In the lab, bulk LiZnAs (F-43m) shows a band gap of 1.51 eV. We ran r2SCAN on the (110) surface of half-Heusler LiZnAs (F-43m) (16.6 Å film) and found that its theoretical min. direct gap is 1.257 eV.

We ran PBEsol on BaMnFeAs2 (I-4m2) (remark: doubtful) and found that its average volume per atom is 19.8 Å3/atom.

When monoclinic ordered InTa0.5Nb0.5O4 (P2) is calculated with PBEsol, the E_f is -2.40 eV per atom.

When substitutional Ti on the Y site (TiY) in AlB2-type YB2 (P6/mmm) (1/8 substitution) is calculated with r2SCAN, the a-axis length is 3.268 Å, the c is 3.794 Å, the mean dopant–neighbour distance over the 12 closest atoms is 2.602 Å and the relative change in mean atomic volume is -3.731 %.

When neutral Al on the In site (AlIn) (site 3 of 4) in orthorhombic ordered In0.625Al0.375As (P222) (supercell of 32 atoms) is calculated with HISS, the theoretical largest spacing between adjacent energy levels near the Fermi level is 1.620 eV and the theoretical highest occupied to lowest unoccupied eigenvalue gap is 1.620 eV.

When a neutral Ni vacancy defect (VNi) in rhombohedral Fe7Ni (R-3m) (supercell of 32 atoms) is calculated with r2SCAN, the electronic density of states near the Fermi level (within about 0.4 eV) is 0.594 states/eV per atom, the spin polarization near the Fermi level is -48.70 %, the total spin moment per cell is 76.25 μB and the max. atomic spin moment m_s is 2.848 μB.

When neutral Al on the Ni site (AlNi) in trigonal Zr2NiAu3Al2 (P3m1) (supercell of 32 atoms) is calculated with LDA, the electronic density of states near the Fermi level (within about 0.4 eV) is 0.469 states/eV per atom.

We ran HSE06 on the (001) triclinic CuCo2As2O8 surface (P-1) (6.2 Å thick film) and found that its theoretical energy gap is 2.87 eV.

We ran PBEsol on the (001) monoclinic Mg2PdAu8 surface (C2/m) (18.6 Å thick film) and found that its work function φ is 4.81 eV.

When a neutral Cr vacancy (site 1 of 4) in HfTa2Cr8Al (P3m1) (36-atom cell, from the pure elements) is calculated with HSE06 (remark: doubtful: it includes the strain energy of another functional's geometry), the E_form is 2.35 eV.

We ran PBEsol on the (10-10) hexagonal ScCu3Ga2 surface (P6_3/mmc) (3.6 Å thick film) (remark: doubtful) and found that its electronic density of states near the Fermi level (within about 0.2 eV) is 0.726 states/eV per atom.

We ran GAM on the (0001) surface of TiGe2 (P6222) (11.3 Å film) (remark: doubtful: it includes the strain energy of another functional's geometry) and found that its specific surface energy is 1.72 J/m2.

When a (110) film of Ir2CoZn (about 8 Å thick, with nickel in place of the outermost cobalt) is calculated with LDA (remark: doubtful), the work function φ is 5.14 eV.

In the lab, SrAl4O7 (C2/c) shows an optical gap of 5.11 eV (powder, doped with 15% Dy3+, combustion synthesis, UV absorption). When substitutional P on the O site (PO) (site 4 of 4) in monoclinic SrAl4O7 (C2/c) (1/14 substitution) is calculated with HISS, the theoretical largest spacing between adjacent energy levels near the Fermi level is 2.544 eV, the theoretical highest occupied to lowest unoccupied eigenvalue gap is 2.544 eV, the total spin moment per cell is 1 μB and the max. atomic spin moment m_s is 0.420 μB.

We ran LDA on a neutral Ga interstitial (Ga_i) in monoclinic ordered Ga0.375Al0.625P0.125As0.875 (Pm) (32 atoms per supercell, pure elements as reference) (remark: doubtful: it includes the strain energy of another functional's geometry) and found that its E_form is 2.49 eV.

We ran rVV10 on a sheet of rhombohedral HfSeH2 (R-3m) (2L) and found that its theoretical min. direct gap is 1.009 eV.

When a neutral Be interstitial (Be_i) in trigonal SrBeSbH (P3m1) (supercell of 72 atoms) is calculated with PBEsol (remark: doubtful), the total spin moment per cell is 0.250 μB and the max. atomic spin moment m_s is 0.030 μB.

When tetragonal Ag2CuAl (P4mm) is calculated with PBEsol, the lowest optical-branch frequency at the BZ center (negative for an imaginary mode) is 103.9 cm^-1.

We ran LDA on the (11-20) rhombohedral ordered Cd0.8Zn0.2Se surface (R3m) (6.3 Å thick film) (remark: doubtful: it includes the strain energy of another functional's geometry) and found that its specific surface energy is 0.44 J/m2.

When substitutional Ir on the Nb site (IrNb) in cubic double perovskite Sr2AlNbO6 (1/4 substitution) is calculated with PBEsol, the substitution energy is 8.15 eV.

When tetragonal Au2HgO4 (I4_1/a) is calculated with HSE06, the theoretical energy gap is 2.13 eV.

We ran r2SCAN on the (100) tetragonal RuIr2Co surface (I4/mmm) (3.7 Å thick film) (remark: doubtful: it includes the strain energy of another functional's geometry) and found that its specific surface energy is 2.88 J/m2.

When Pd substituting for Pt in ScPtGe (Pnma) (1 in 8) is calculated with BEEF-vdW (remark: doubtful: it includes the strain energy of another functional's geometry), the substitution energy is 0.45 eV.

When neutral Te on the S site (TeS) in tetragonal La2ScTe2S2 (I4/mmm) (35 atoms per supercell, pure elements as reference) is calculated with PBEsol, the E_form is 2.62 eV.

When the (110) orthorhombic MnCo2Ga8 surface (Cmmm) (12.8 Å thick film) is calculated with PBEsol, the nearest-neighbor distance averaged over all atoms is 2.381 Å, the distance between the top and bottom atomic planes of the slab is 11.52 Å and the separation of the closest pair of atoms is 2.345 Å.

We ran HSE06 on the (11-20) surface of CoPtNiAl (R3m) (8.1 Å film) and found that its theoretical energy gap is 0.00 eV.

We ran HSE06 on cubic Sc5CuSe8 (F-43m) and found that its E_f is -1.75 eV per atom.

When a (10-10) film of Mn2Ge (about 14 Å thick, with nickel in place of the outermost manganese) is calculated with LDA, the work function φ is 5.14 eV.

When the (001) orthorhombic In2HfO5 surface (Cmcm) (10.7 Å thick film) is calculated with MVS, the electron affinity is 2.98 eV.

When orthorhombic MgNi2H3 (Cmce) is calculated with PBEsol, the lowest optical-branch frequency at the BZ center (negative for an imaginary mode) is 114.7 cm^-1.

We ran HSE06 on hexagonal MgAu6In (P-6m2) (remark: doubtful) and found that its electronic density of states near the Fermi level (within about 0.4 eV) is 0.270 states/eV per atom.

We ran HSE06 on substitutional Zn on the Ga site (ZnGa) (site 3 of 3) in monoclinic YCu6Ga6 (C2/m) (1/12 substitution) and found that its substitution energy is 0.20 eV.